Computed values

| Compound | Space group | System | Functional | Remark | Result |
|---|---|---|---|---|---|
| amorphous InGaZnO4 | - | Zn atom (neighbours O at 1.92, 1.99, 2.05 and 2.06 Å; nearest metal Ga at 2.76 Å; 2.27 Å from the defect) at interstitial H (charge +1; as a hydroxyl; nearest metals Zn at 2.3 Å, Zn at 2.3 Å, Zn at 2.5 Å, In at 2.6 Å and Ga at 2.9 Å) | LAK ΔSCF on r²SCAN geometries | not checked against measurements; a learned potential made the glass; without the cell's charged background, about 0.2 eV higher per unit of positive charge | core-level Zn 2p binding-energy shift (relative to its element's mean in the defect-free film) 0.70 eV |
| single gas-phase pair of neutral Si and Cu atoms | - | lowest electronic state found, relative to the separate atoms | scalar-relativistic PBE0 | not checked against measurements | interaction energy (1.1 Å apart) 33.47 eV; interaction energy (1.2 Å apart) 20.91 eV; interaction energy (1.3 Å apart) 12.93 eV; interaction energy (1.4 Å apart) 7.690 eV; interaction energy (1.5 Å apart) 4.205 eV; interaction energy (1.6 Å apart) 1.722 eV |
| CoSi2 | Fm-3m | dissolved Mo, rich limits set by the pure elements or spontaneous vacancies, ignoring other compounds | PBEsol on r²SCAN geometries | not checked against measurements | equilibrium activation energy of diffusion as an interstitial, from its most stable site (Co-rich) 2.96 eV; equilibrium activation energy of diffusion as an interstitial, from its most stable site (Si-rich) 2.83 eV |
| monoclinic HfO2 | - | Ag atom occupying a Hf lattice site, charge -1 | r2SCAN | such values missed their lab check, which had only other elements | initial-state Hf 4f binding-energy shift from the perfect crystal (one atom 4.0 Å from the defect's centre) -0.40 eV |